Computed values

Nb diffusing along the (10$\bar{1}$2)[1$\bar{2}$10] STGB of hcp Ru; RPBE (remark: the same calculation in r2SCAN missed its lab check); segregation energy from the energetically most favorable site in bulk ruthenium (negative if exothermic) -0.53 eV